Computed values

Within HSE06 hybrid DFT, BiLi₆O₈Ta (No. 42) is found to have a calculated E_gap of 3.89 eV.
The (110) facet of F₆K₂NaRh (No. 225) (film thickness 8.9 Å) was studied in DFT (PBEsol), where its E_vac − E_CBM equals 3.48 eV.
RbKSn2Bi2 (P3m1) was studied in HSE06 hybrid DFT, where its calculated energy of the lowest unoccupied state relative to the highest occupied state equals 0.169 eV.
ordered Sc₂Se₁.₅Te₁.₅ (No. 12) was studied in MACE-MPA-0+D3(BJ) (machine-learned potential), where its atomic volume equals 25.4 Å³ per atom.